Computed values

Crystal  System  Theory  Remark  ε(+4/+2) relative to the valence band maximum of bixbyite In2O3 [eV]
O vacancy decorated with 2 H atoms close to the a-Al2O3/bixbyite-In2O3(001) interface  0.1 Å into the amorphous Al2O3 from interface 1  r2SCAN  one site in one model; one charge is only metastable; the passivant doesn't stay bonded at the defect; the defect moves or rebonds away from this site; includes a wider rearrangement of the stack; an unsure charge correction; its depth differs with its charge; the same calculation in HSE06 missed its lab check  2.19